First-principles data

PBEsol ΔSCF on r²SCAN+rVV10 geometries gives a C atom (in C4H13N2Si; bonded to 3 H and N; one of 4 alike) of reacted SiH(NMe2)3 (split into C4H13N2Si (on Hf and O) and C2H6N (on Hf)) on clean monoclinic HfO2(001) slab (coverage 0.95 per nm²) (remark: not checked against measurements; the surface is metastable, as it has a lower form; other products may be lower) a ΔBE(C 1s) vs. C bonded to 3 H and N in SiH(NMe2)3(g) of 0.17 eV.
r²SCAN ΔSCF on r²SCAN+rVV10 geometries predicts that a C atom (bonded to 3 H and N; one of 4 alike) of intact adsorbed Zr(NEtMe)4 on dried amorphous SiO2 surface with strained, exposed Si and a free OH density of 1.4 nm⁻² (coverage 0.69 per nm²) (remark: not checked against measurements; one small patch, and a learned potential made the glass; the surface is metastable, as it has a lower form; at best metastable, as a reacted form is lower) has a shift in C 1s binding energy from C bonded to 3 H and N in gas-phase Zr(NEtMe)4 (mean over 4 atoms) of 0.31 eV, an initial-state part of the C 1s shift (relative to C bonded to 3 H and N in gaseous Zr(NEtMe)4, a mean over 4 such atoms) of 0.98 eV and a final-state (screening) part of the C 1s shift (relative to C bonded to 3 H and N in gaseous Zr(NEtMe)4, a mean over 4 such atoms) of -0.67 eV.
r²SCAN ΔSCF on r²SCAN+rVV10 geometries gives a C atom (bonded to H and 2 N; C-N 1.33 to 1.34 Å) of intact adsorbed 1,2,4-triazole on hydroxyl-covered monoclinic ZrO2(-111) with a bridging OH density of 4.5 × 10¹⁴ cm⁻² (coverage 0.75 per nm²) (remark: not checked against measurements) a core-level C 1s binding-energy shift (relative to C bonded to H and 2 N in gaseous triazole, 1.32 and 1.34 Å from its heavy neighbours) of -0.98 eV, an initial-state part of the C 1s shift (relative to C bonded to H and 2 N in gaseous triazole, 1.32 and 1.34 Å from its heavy neighbours) of 0.28 eV and a final-state (screening) part of the C 1s shift (relative to C bonded to H and 2 N in gaseous triazole, 1.32 and 1.34 Å from its heavy neighbours) of -1.26 eV.
r²SCAN ΔSCF on r²SCAN+rVV10 geometries predicts that a C atom (bonded to O and 2 C) of intact adsorbed acetylacetone (enol) on pristine am-Al2O3 surface (coverage 0.90 per nm²) (remark: not checked against measurements; one small patch, and a learned potential made the glass; at best metastable, as a reacted form is lower) has a C 1s core-electron binding energy shift (ΔCEBE) relative to C attached to O and 2 C in gas-phase 2,4-pentanedione, with bond lengths to heavy atoms of 1.31, 1.38 and 1.49 Å of -0.62 eV, an initial-state part of the C 1s shift (relative to C bonded to O and 2 C in gaseous Hacac, 1.31, 1.38 and 1.49 Å from its heavy neighbours) of 0.15 eV and a final-state (screening) part of the C 1s shift (relative to C bonded to O and 2 C in gaseous Hacac, 1.31, 1.38 and 1.49 Å from its heavy neighbours) of -0.77 eV.
RPBE ΔSCF on r²SCAN+rVV10 geometries predicts that a C atom (bonded to F, and to 3 Ru of the surface) of intact adsorbed CF on O(2×2)/Ru(0001) surface with hcp-site O at 1/4 ML coverage (coverage 0.99 per nm²) (remark: not checked against measurements; at best metastable, as a reacted form is lower) has an E_B(C 1s) + Φ(adsorbate-free surface) − E_B(C 1s of C bonded to 4 H in gas-phase CH4) of -0.85 eV.
PBEsol ΔSCF on HSE06 geometries predicts that a C atom (bonded to 1 H at 1.09 Å and 3 Si at 1.99 to 2.02 Å; 2.9 Å from the defect's centre; 0.9 Å into the amorphous SiO2 from the interface at the Si face (0001) of 4H-SiC) at interstitial H (charge -1; 0.7 Å into the amorphous SiO2 from the interface at the Si face (0001) of 4H-SiC) in a stack of nitrided SiO2 on the (0001) and (000-1) faces of 4H-SiC (remark: atoms' shifts narrowly missed their lab check; one small model of the interface) has a C 1s core-level shift relative to the same atom in the defect-free structure of -1.09 eV, a C 1s binding-energy shift excluding final-state screening, vs. the same atom with no defect of -1.26 eV and a contribution of final-state screening to the carbon 1s XPS shift compared with the same atom without the defect of 0.17 eV.
PBEsol ΔSCF on r²SCAN+rVV10 geometries predicts that a C atom (bonded to H and 2 C, and to 2 Mo of the surface) of intact adsorbed 2,2,6,6-tetramethyl-3,5-heptanedione (enol) on pristine Mo(110) (coverage 0.65 per nm²) (remark: not checked against measurements) has a core-level C 1s binding-energy shift (relative to C bonded to H and 2 C in gaseous Hthd, after adding the adsorbate-free surface's work function) of -0.66 eV.
PBEsol ΔSCF on r²SCAN+rVV10 geometries predicts that a C atom (bonded to 3 H and C; one of 2 alike) of intact adsorbed iPrOH on pristine Cu(100) (coverage 0.99 per nm²) (remark: not checked against measurements; the hole is probably overscreened in this small cell) has a core-level C 1s binding-energy shift (relative to C bonded to 3 H and C in gaseous iPrOH, a mean over 2 such atoms, after adding the adsorbate-free surface's work function) of -0.46 eV.
HSE06 ΔSCF on r²SCAN+rVV10 geometries gives a C atom (in C12H33HfN4; bonded to 2 H, N and C; one of 4 alike) of reacted Hf(NEtMe)4 (turned into C12H33HfN4 (with H from the slab, on O)) on (0001) face of beta-Si3N4 bearing 6.0 OH and 6.0 NH species per square nanometre (coverage 0.67 per nm²) (remark: not checked against measurements; the surface is metastable, as it has a lower form; other products may be lower) a C 1s binding energy shift relative to C bonded to 2 H, N and C in gas-phase Hf(NEtMe)4 of 0.17 eV.